First-principles data

Compound	Symmetry	System	Theory	DOS within ~0.2 eV of E_F [states/eV per atom]
Ti2VAu	P42/mmc	-	OFR2	0.786
HfTiSe₂Te₂	#10	+1% uniaxial strain along [010]	LDA (VWN)	0.332